DFT results

When TiNb5Fe4Pd2 in I4/mmm is calculated with MS2 (remark: doubtful: it includes the strain energy of another functional's geometry), the mixing enthalpy with respect to P4/mmm Ti₃Fe₂Pd and P4/mmm Nb₃Fe₂Pd is -24.35 meV/atom.